[hybrid DFT (HSE06)] α-quartz SiO2 (space group P3221), Te on O's site, charge +1, spin 1/2, about C1 symmetry, nucleus: Te with 2 Si at 2.45 to 2.47 Å, part of the defect and with the most spin (remark: the isotropic part lacks core polarization; in a test radical the isotropic part was over 25% off the all-electron value): tellurium-125 principal hyperfine constant smallest in magnitude = 1462 MHz, second-largest-magnitude principal hyperfine constant of ¹²⁵Te = 1486 MHz, ¹²⁵Te A_zz (principal hyperfine value of largest magnitude) = -1649 MHz